crystal  symmetry  case  theory  remark  result
surface reaction HN(CH3)2_ads → N(CH3)2_ads + H_ads on RuAl(110), Al/Ru termination  -  -  rev-vdW-DF2  this method missed its lab check  reaction barrier measured from the adsorbed reactant 1.07 eV; E_a,app (from the gas-phase reactant) -0.21 eV
amorphous indium gallium oxide with an atomic In:Ga ratio of 3:1  -  H atom (of a hydroxyl; nearest O at 0.974 and 1.93 Å; its O has Ga at 2.11 Å (which has 6 O), In at 2.27 Å (6 O), In at 2.57 Å (6 O)) at interstitial H (charge +1; as a hydroxyl; nearest metals Ga at 2.4 Å, In at 2.6 Å, In at 2.7 Å, In at 2.8 Å and In at 3.1 Å)  LAK on r2SCAN geometries  such values missed their lab check, which had only other elements; a learned potential made the glass  C_Q(²H) 0.267 MHz; η_Q 0.03
beta-Ga2O3  C2/m  Al on Ga's site next to Li on Ga's site, charge 0, spin 1, on the Ga site with 4 O at a mean 1.84 Å and the Ga site with 6 O at a mean 2.00 Å, about C1 symmetry, nucleus: O with 3 Ga at 1.85 to 2.00 Å, 2.49 Å from the atom with the most spin  r2SCAN on HSE06 geometries  in a test radical the isotropic part was over 25% off the all-electron value  ¹⁷O isotropic hyperfine coupling constant -19.3 MHz; electron–nuclear dipolar coupling constant T for ¹⁷O (A∥ = A_iso + 2T) -13.5 MHz
4H-SiC  -  (Mg_Si + Ti_Si) complex, 4H polytype, charge 0, C1 symmetry, atom: the defect's Mg, with 4 C as neighbours  r2SCAN  the ground state's spin is unsure  ω_E (stiffest axis, all other atoms clamped) 395 cm-1; single-atom vibrational frequency along the axis of intermediate stiffness with all other atoms frozen 338 cm-1; single-atom vibrational frequency in the softest direction with all other atoms frozen 312 cm-1